clean TiN(100), reaction MoOF4 → MoOF3* + F* at a full inhibitor layer of butanethiol (bound by BuSH → C4H9S* + ½ H2; 5.6 per nm²), cell footprint 1.78 nm², gas pressure set to 10 Pa by transition-state theory on rev-vdW-DF2//r2SCAN+rVV10 (remark: not checked against measurements; from a constrained structure, not a true saddle; its electronic state is in doubt; other bonds change too; the adsorbed precursor is ionized, so this holds only at about one per cell; the inhibitors move aside, over an unknown barrier; the reference layer relaxed to a lower form; the top may be a constrained point on the way into the layer; with estimated vibrations) => Arrhenius activation energy of the reaction from the adsorbed state (400 °C) 1.55 eV, log10 of the rate constant of the reaction from the adsorbed state in s⁻¹ (400 °C) 0.6
TiO2:Ce (rutile, 1 Ce_Ti in 8 f.u.), stress-free, space group Cm, the ideal rutile cell's axes a ≤ b by r2SCAN+rVV10 (remark: not checked against measurements; its symmetry isn't settled) => lattice constant a 4.676 Å, lattice constant b 4.676 Å, lattice constant c 3.041 Å, volume per formula unit 33.23 Å³, largest deviation of a cell angle from 90° 2.1 degrees